When tetragonal NdHO [P4/nmm, #129] is calculated with r²SCAN, the high-frequency dielectric constant is 4.59, the ε_ionic is 11.0, the refractive index n is 2.14, the Δn is 0.036, the below-bandgap Fresnel reflectance is 0.132 and the electronic polarizability is 5.65 Å³ per formula unit.
We ran HSE on orthorhombic CdSeO3 [Pnma, #62] and found that its high-frequency dielectric constant is 3.68, its refractive index n is 1.92, its Δn is 0.117, its below-bandgap Fresnel reflectance is 0.099 and its electronic polarizability is 7.67 Å³ per formula unit.
We ran HSE on triclinic SrAg2GeSeS3 [P1, #1] and found that its high-frequency dielectric constant is 5.91, its refractive index n is 2.43, its Δn is 0.228, its below-bandgap Fresnel reflectance is 0.174 and its electronic polarizability is 27.7 Å³ per formula unit.
When SrYCuTe3 [Cmcm] is calculated with HSE, the high-frequency dielectric constant is 7.75, the refractive index n is 2.78, the Δn is 0.141, the below-bandgap Fresnel reflectance is 0.222 and the electronic polarizability is 29.1 Å³ per formula unit.
When monoclinic ScSnF5 [C2/c, #15] is calculated with HSE, the high-frequency dielectric constant is 2.56, the refractive index n is 1.60, the Δn is 0.076, the below-bandgap Fresnel reflectance is 0.053 and the electronic polarizability is 9.19 Å³ per formula unit.
When orthorhombic Ag2BiAlS4 [Pmn21, #31] is calculated with r²SCAN, the high-frequency dielectric constant is 6.92, the ε_ionic is 6.21, the refractive index n is 2.63, the Δn is 0.377, the below-bandgap Fresnel reflectance is 0.202 and the electronic polarizability is 30.3 Å³ per formula unit.
When LiNbO2 [R3m] is calculated with r²SCAN, the high-frequency dielectric constant is 8.16, the ε_ionic is 6.67, the refractive index n is 2.86, the Δn is 1.312, the below-bandgap Fresnel reflectance is 0.232 and the electronic polarizability is 6.48 Å³ per formula unit.
We ran HSE on tetragonal Ti2VO6 [P42/mnm, #136] and found that its high-frequency dielectric constant is 6.53, its refractive index n is 2.55, its Δn is 0.108, its below-bandgap Fresnel reflectance is 0.191 and its electronic polarizability is 14.3 Å³ per formula unit.
When monoclinic Sr3P14 [P21/c, #14] is calculated with r²SCAN, the high-frequency dielectric constant is 7.12, the ε_ionic is 6.15, the refractive index n is 2.67, the Δn is 0.154, the below-bandgap Fresnel reflectance is 0.207 and the electronic polarizability is 64.9 Å³ per formula unit.
We ran HSE on Rb2HgF4 [I4/mmm] and found that its high-frequency dielectric constant is 2.24, its refractive index n is 1.50, its Δn is 0.017, its below-bandgap Fresnel reflectance is 0.039 and its electronic polarizability is 10.1 Å³ per formula unit.
We ran HSE on delta-ZnAu2(CN)4 [C2/c] and found that its high-frequency dielectric constant is 3.07, its refractive index n is 1.75, its Δn is 0.080, its below-bandgap Fresnel reflectance is 0.075 and its electronic polarizability is 20.2 Å³ per formula unit.
When orthorhombic LaBi2TaO7 [Imma, #74] is calculated with r²SCAN (remark: has imaginary modes), the high-frequency dielectric constant is 5.83, the refractive index n is 2.42, the Δn is 0.060, the below-bandgap Fresnel reflectance is 0.172, the electronic polarizability is 24.3 Å³ per formula unit and the highest LO frequency of the IR-active modes is 700 cm^-1.
We ran r2SCAN and r2SCAN+rVV10 on monoclinic CaHPO3·H2O [P21/c, #14] and found that its high-frequency dielectric constant is 2.57, its ε_ionic is 3.66, its refractive index n is 1.60, its Δn is 0.036, its below-bandgap Fresnel reflectance is 0.054 and its electronic polarizability is 7.65 Å³ per formula unit.
When C18H12N6O4Zn [C2] is calculated with r2SCAN and r2SCAN+rVV10, the high-frequency dielectric constant is 2.87, the refractive index n is 1.70, the Δn is 0.311, the below-bandgap Fresnel reflectance is 0.067, the electronic polarizability is 38.5 Å³ per formula unit and the highest LO frequency of the IR-active modes is 3232 cm^-1.
We ran HSE on monoclinic VO2 [C2/m, #12] and found that its high-frequency dielectric constant is 5.76, its refractive index n is 2.40, its Δn is 0.542, its below-bandgap Fresnel reflectance is 0.170 and its electronic polarizability is 4.86 Å³ per formula unit. Experimentally, VO2 (P21/c) has an electronic permittivity of 9.7 and a refractive index of 2.76 (at 3400 nm).
We ran r2SCAN and r2SCAN+rVV10 on orthorhombic BaSc2Te4 [Pnma, #62] and found that its high-frequency dielectric constant is 9.45, its ε_ionic is 8.52, its refractive index n is 3.07, its Δn is 0.161, its below-bandgap Fresnel reflectance is 0.259 and its electronic polarizability is 39.3 Å³ per formula unit.
When Ba2ScGaS5 [Cmc21] is calculated with HSE, the high-frequency dielectric constant is 5.13, the refractive index n is 2.26, the Δn is 0.105, the below-bandgap Fresnel reflectance is 0.150 and the electronic polarizability is 30.9 Å³ per formula unit.
We ran HSE on Tl2Hg2PdCl8 [C2/m] and found that its high-frequency dielectric constant is 3.90, its refractive index n is 1.98, its Δn is 0.170, its below-bandgap Fresnel reflectance is 0.108 and its electronic polarizability is 39.8 Å³ per formula unit.
When α-MgSO4 is calculated with HSE, the high-frequency dielectric constant is 2.47, the refractive index n is 1.57, the Δn is 0.014, the below-bandgap Fresnel reflectance is 0.049 and the electronic polarizability is 5.19 Å³ per formula unit. When it is measured, the refractive index is 1.56 (orthorhombic, at 589 nm, single value).
When orthorhombic Al5As2PSe3 [Pmm2, #25] is calculated with HSE, the high-frequency dielectric constant is 6.44, the refractive index n is 2.54, the Δn is 0.017, the below-bandgap Fresnel reflectance is 0.189 and the electronic polarizability is 39.9 Å³ per formula unit.
When tetragonal Sr3AlO4F [I4/mcm, #140] is calculated with HSE, the high-frequency dielectric constant is 3.09, the refractive index n is 1.76, the Δn is 0.006, the below-bandgap Fresnel reflectance is 0.075 and the electronic polarizability is 12.5 Å³ per formula unit.
We ran HSE on monoclinic CsGaHP3O10 [C2, #5] and found that its high-frequency dielectric constant is 2.36, its refractive index n is 1.54, its Δn is 0.024, its below-bandgap Fresnel reflectance is 0.045 and its electronic polarizability is 17.1 Å³ per formula unit.
When tetragonal LiBO2 is calculated with r²SCAN, the high-frequency dielectric constant is 2.81, the ε_ionic is 4.85, the refractive index n is 1.68, the Δn is 0.020, the below-bandgap Fresnel reflectance is 0.064 and the electronic polarizability is 2.56 Å³ per formula unit.
We ran r²SCAN on orthorhombic RbBrO4 [Pnma, #62] and found that its high-frequency dielectric constant is 2.34, its ε_ionic is 3.45, its refractive index n is 1.53, its Δn is 0.002, its below-bandgap Fresnel reflectance is 0.044 and its electronic polarizability is 8.02 Å³ per formula unit.
When orthorhombic Cs2MnSnTe4 [Fddd, #70] is calculated with r2SCAN+rVV10 and PBEsol+U, the high-frequency dielectric constant is 6.75, the ε_ionic is 3.12, the refractive index n is 2.60, the Δn is 0.390, the below-bandgap Fresnel reflectance is 0.197 and the electronic polarizability is 51.5 Å³ per formula unit.
When rhombohedral CsBrF6 [R-3, #148] is calculated with r²SCAN, the high-frequency dielectric constant is 2.37, the ε_ionic is 4.04, the refractive index n is 1.54, the Δn is 0.019, the below-bandgap Fresnel reflectance is 0.045 and the electronic polarizability is 10.8 Å³ per formula unit.
We ran HSE on monoclinic CoTi2O5 [C2/c, #15] and found that its high-frequency dielectric constant is 5.29, its refractive index n is 2.30, its Δn is 0.091, its below-bandgap Fresnel reflectance is 0.155 and its electronic polarizability is 12.0 Å³ per formula unit.
When ramsdellite MnO2 [Pnma, #62] is calculated with HSE, the high-frequency dielectric constant is 7.11, the refractive index n is 2.67, the Δn is 0.666, the below-bandgap Fresnel reflectance is 0.207 and the electronic polarizability is 4.79 Å³ per formula unit. When MnO2 (pyrolusite, P42/mnm) is measured, the refractive index is 2.4 (at 589 nm).
We ran r²SCAN on tetragonal K2Na4Be2O5 [P42/mnm, #136] and found that its high-frequency dielectric constant is 2.63, its ε_ionic is 4.10, its refractive index n is 1.62, its Δn is 0.003, its below-bandgap Fresnel reflectance is 0.056 and its electronic polarizability is 14.7 Å³ per formula unit.
We ran HSE on defect chalcopyrite HgAl2Se4 and found that its high-frequency dielectric constant is 6.12, its refractive index n is 2.47, its Δn is 0.075, its below-bandgap Fresnel reflectance is 0.180 and its electronic polarizability is 27.5 Å³ per formula unit.
When Ca2MnTiO6 [P21/c] is calculated with HSE, the high-frequency dielectric constant is 5.74, the refractive index n is 2.40, the Δn is 0.014, the below-bandgap Fresnel reflectance is 0.169 and the electronic polarizability is 15.7 Å³ per formula unit.
When monoclinic CuCdGaS3 [Cm, #8] is calculated with r²SCAN, the high-frequency dielectric constant is 7.17, the ε_ionic is 3.17, the refractive index n is 2.68, the Δn is 0.051, the below-bandgap Fresnel reflectance is 0.208 and the electronic polarizability is 19.9 Å³ per formula unit.